Calculated properties

LAK on r2SCAN geometries gives a Zn atom (neighbours O at 1.95, 1.96, 2.05, 2.12 and 2.45 Å; nearest metal Zn at 2.87 Å; 5.66 Å from the defect) at an O vacancy holding one H (charge 0; as H on metal; the missing O was bonded to 3 In; nearest metals In at 2.1 Å, In at 2.2 Å, In at 2.8 Å, In at 3.5 Å and Zn at 3.6 Å) in amorphous In-Zn oxide (In:Zn = 1:5) (remark: a learned potential made the glass; it may ionize in a larger cell; this form is never the stable one in HSE06) a s-orbital spin population in the atom's PAW sphere of 0.002 electrons, an on-site p spin magnetisation within the PAW radius of 0.002 electrons and a d-orbital spin population in the atom's PAW sphere of 0.002 electrons.
PBEsol predicts that the band of the antisymmetric Si-O stretch of O bonded to two Si (one mode per cell) at the reacting site before the step O-SiMe3* + InMe3 → O-InMe2* + SiMe4 (earlier: SiMe3(NMe2) binds at O-H and loses NMe2 as HNMe2) on Q³ α-cristobalite SiO2(101) surface (4.9 SiOH nm⁻²) (1.6 nm² supercell) has a bond length averaged over the stretching bonds of 1.637 Å.